DFT results

[DFT (r2SCAN)] AlAs (space group F-43m) doped with 6.8×10²⁰ cm⁻³ Zn occupying 3.12% of the Al sublattice, periodic array of neutral dopants, at the undoped r2SCAN lattice (remark: the same calculation in HSE06 missed its lab check): Δm*_opt/m*_opt due to SOC (undoped host, rigid bands, same p) = 25 %
[DFT (r2SCAN)] Zn2SnO4 (P4122) with 6.25% Si substitution for Zn (1.5×10²¹ cm⁻³), periodic array of neutral dopants, site beside 4 O, at the undoped r2SCAN lattice, site symmetry 2 (remark: the same calculation in HSE06 missed its lab check; another form is close in energy, and other methods may prefer it): relative change in optical effective mass due to spin-orbit coupling for the undoped host with rigid bands at the same electron density = 0.0 %